First-principles data

| Formula | Symmetry | Method | Remark | Calculated VBM–CBM gap [eV] |
|---|---|---|---|---|
| Ga2Al3As4Sb | Imm2 | revPBE0 | - | 2.28 |
| PuSn3 | Pm-3m | HISS | not the ground state | 0.00 |